Calculated properties

MgZnSe₂ (R3m), temperature: 300, mass of: Zn, mass: 300.0 by Boltzmann equation in r²SCAN+rVV10, with Zn's mass set to 300 => four-phonon scattering fraction for heat-carrying modes at room temperature from the Boltzmann transport equation with r2SCAN and an altered atomic mass for one element 14.8 %, phonon mean free path at 50% cumulative lattice thermal conductivity at room temperature (BTE, r2SCAN, one element's mass changed) 58.7 nm, lattice thermal conductivity along the a axis at room temperature from the Boltzmann transport equation in r2SCAN with the atomic mass of one element changed 7.49 W/(m K), phonon thermal conductivity along the b axis at room temperature from r²SCAN Boltzmann transport calculations with the mass of one atomic species modified 7.49 W/(m K), c-axis lattice thermal conductivity at room temperature from the Boltzmann transport equation in r2SCAN with the atomic mass of one element altered 2.66 W/(m K)